DFT results

| formula | space group | theory | mean density of states in a window of roughly ±0.4 eV centred on E_F [states/eV per atom] |
|---|---|---|---|
| TiTa2NbMo4 | R-3m | DFT-PBEsol | 0.961 |
| La8As3PS4 | R-3m, no. 166 | DFT-PBEsol | 0.388 |